(2×1)-reconstructed Si(100) carrying one H on every dimer atom, etch step (*O)(*Si)(*SiH)SiF + HF(g) + H2O(g) → (*O)(*Si)SiF2 + *SiH2 + H2O(g) (HF breaking the Si-Si dimer bond, with H2O as the proton's relay; O inserted in one of its back bonds), 1.18 nm² cell / r2SCAN+rVV10 / interatomic Si-F distance in the activated complex (bond made by the reaction): 1.70 Å / interatomic O-H distance in the activated complex (bond made by the reaction): 1.03 Å / interatomic Si-H distance in the activated complex (bond made by the reaction): 2.29 Å / r(F-H) at the TS, bond broken: 1.46 Å / r(O-H) at the TS, bond broken: 1.04 Å / Si-Si distance at the transition state, a bond that the reaction breaks: 2.88 Å
α-quartz SiO2(0001) surface with 9.7 geminal OH groups per nm², etch step (*O)2SiF2 + PF5(g) → (*O)SiF3 + *OPF4 (PF5 breaking the Si-O back bond), 1.44 nm² cell / r2SCAN+rVV10 / Si-F distance at the transition state (a bond that the reaction forms): 1.79 Å / O-P distance at the transition state (a bond that the reaction forms): 1.71 Å / scissile F–P bond length in the transition structure: 1.82 Å / scissile Si–O bond length in the transition structure: 2.17 Å